First-principles data

Ni9V2Mg in P4/mmm by DFT (r2SCAN) → ε2 at 3 eV excluding the intraband (Drude) term 16, ε2 at 5 eV excluding the intraband (Drude) term 6.2
Mn3Li2GeO8 in C2/m by r2SCAN+U → enthalpy of formation -2.1 eV per atom
U3PaRb3Te8 in R-3m by r2SCAN+rVV10 shifted to the HSE06 gap → ordinary index no at 589 nm (E ⊥ c) 2.14, n (E ∥ c, λ = 589 nm) 2.42
Ti2S3O12 in P-1 by r2SCAN+U → bulk modulus divided by modulus of rigidity 1.57, compressional wave velocity 5.25 km s⁻¹, shear wave velocity 3.08 km s⁻¹, vm 3.42 km s⁻¹, Debye temperature 426 K, minimum lattice thermal conductivity 1.1 W/m-K
Al2Ag4La3 in C2/m by DFT (r2SCAN) → ρ × λ (worst axis) 23.8 ×10⁻¹⁶ Ω m²
γ-Zn11Co2 by DFT (r2SCAN) → elastic modulus c11 219 GPa, elastic modulus c12 61.9 GPa, elastic modulus c44 43.4 GPa
Co8Mn in I4/mmm by DFT (r2SCAN) → volume-normalised absorption cross-section of a small spherical particle in water over 400–700 nm 14 μm²/μm³, volume-normalised absorption cross-section of a small spherical particle in water over 700–1350 nm 4.4 μm²/μm³
LaRhGa4 in Cmcm by DFT (r2SCAN) → NN Rh–Ga separation 2.41 Å, NN Ga–Ga separation 2.60 Å, NN La–Ga separation 3.03 Å
VCoO3 in P-1 by r2SCAN+U → elastic modulus c11 343 GPa, elastic modulus c12 160 GPa, elastic modulus c13 124 GPa, elastic modulus c22 276 GPa, elastic modulus c23 120 GPa, elastic modulus c33 270 GPa
UCu2K2Te4 in C2/m by r2SCAN+rVV10 → magnetization M 0.0 μ_B/atom
Pt5Pu in F-43m by DFT (r2SCAN) → NN Pt–Pt separation 2.64 Å, NN Pu–Pt separation 3.11 Å
RbK(BF4)2 in R-3m by hybrid DFT (HSE06) → calculated band gap Eg 10.3 eV
Ti4IrAl in C2/m by DFT (r2SCAN) → Ti-3d N(EF) per eV per Ti atom 0.68, Ir-5d N(EF) per eV per Ir atom 0.39, Al-3p N(EF) per eV per Al atom 0.26
In5GaSn4 in P4/mmm by DFT (r2SCAN) → Ga 4p orbital occupancy per atom 1.7, centroid of the occupied Ga 4p PDOS (EF = 0) -3.60 eV, Sn 5s orbital occupancy per atom 1.6, centroid of the occupied Sn 5s PDOS (EF = 0) -6.50 eV, Sn 5p orbital occupancy per atom 2.3, centroid of the occupied Sn 5p PDOS (EF = 0) -3.07 eV
AuNi2Sr2 in Immm by DFT (r2SCAN) → average Bader charge of Sr 1.27 e, average Bader charge of Ni -0.66 e, average Bader charge of Au -1.22 e
NbAm3O6 in P21/c by DFT (r2SCAN) → main component Vzz of the EFG tensor at Nb -2.62 ×10²¹ V/m², (Vxx − Vyy)/Vzz at the Nb site 0.36, Nb NQCC (absolute value) 20.3 MHz, highest pure quadrupole resonance frequency of niobium 3.34 MHz
Ga2Pd8Se in C2/m by DFT (r2SCAN) → average Bader charge of Pd -0.16 e, average Bader charge of Ga 0.69 e, average Bader charge of Se -0.13 e
C14H12N2O10Pd in P-1 by r2SCAN+rVV10 → C 2p orbital occupancy per atom 2.4, band center ε_2p − E_VBM of occupied C states -5.39 eV, O 2p orbital occupancy per atom 4.7, band center ε_2p − E_VBM of occupied O states -3.77 eV
AlPdRhMg in F-43m by DFT (r2SCAN) → reflectance (λ = 450 nm) 45 %, reflectance (λ = 550 nm) 49 %, reflectance (λ = 633 nm) 57 %, reflectance (λ = 650 nm) 57 %
GdS3H3 in P63/m by DFT (r2SCAN) → μ_0M_s 0.72 T
TaNb5Ru6 in Cmmm by DFT (r2SCAN) → NN Nb–Ru separation 2.67 Å, NN Ta–Ru separation 2.67 Å
Zr2Te3 in R-3 by r2SCAN+rVV10 → elastic modulus c15 5.0 GPa
Ba2RhPtGa6 in R-3m by DFT (r2SCAN) → Re(ε) at 633 nm 2.4, ε″(633 nm) 20
C24H12F8I2N6O2 in P-1 by r2SCAN+rVV10 → NN H–O separation 0.99 Å, NN C–H separation 1.08 Å, NN N–N separation 1.26 Å, NN C–N separation 1.28 Å, NN C–F separation 1.33 Å, NN C–C separation 1.38 Å
RbCl in Pm-3m by DFT (r2SCAN) → non-SOC r2SCAN band gap 5.94 eV [experimental value: RbCl (Fm-3m): band gap = 8.3 eV]
FeTaO4 in Cmmm by hybrid DFT (HSE06) → calculated smallest direct gap 3.36 eV, calculated Eg (with SOC) 3.30 eV
Mg2K2SeS2 in C2/m by r2SCAN+rVV10 → Mg NQCC (absolute value) 3.44 MHz, highest pure quadrupole resonance frequency of magnesium 0.963 MHz, main component Vzz of the EFG tensor at Se 12.5 ×10²¹ V/m², (Vxx − Vyy)/Vzz at the Se site 0.81, main component Vzz of the EFG tensor at S -1.65 ×10²¹ V/m², (Vxx − Vyy)/Vzz at the S site 0.82
MgAgRbS2 in Cmme by r2SCAN+rVV10 → conduction-band effective mass along b 0.40 m_0, effective electron mass in the a direction 0.45 m_0, electron m* (∥ c) 0.77 m_0
Al2Pt9Zr in P4/mmm by DFT (r2SCAN) → enthalpy of formation -0.9 eV per atom
Ba2Al7Si in P-4m2 by DFT (r2SCAN) → Re(ε) at 633 nm 3.1, ε″(633 nm) 30
C7H18Br2N4OPdS in P-1 by r2SCAN+rVV10 → average Bader charge of N -1.12 e, average Bader charge of H 0.14 e, average Bader charge of Pd 0.45 e, average Bader charge of C 0.39 e, average Bader charge of O -1.35 e, average Bader charge of S 1.29 e
Ta4SnCo2Se12 in C2/m by r2SCAN+rVV10 → Co 3d orbital occupancy per atom 7.8, centroid of the occupied Co 3d PDOS (EF = 0) -1.90 eV, Sn 5s orbital occupancy per atom 1.6, centroid of the occupied Sn 5s PDOS (EF = 0) -6.15 eV, Sn 5p orbital occupancy per atom 2.1, Ta 5d orbital occupancy per atom 3.8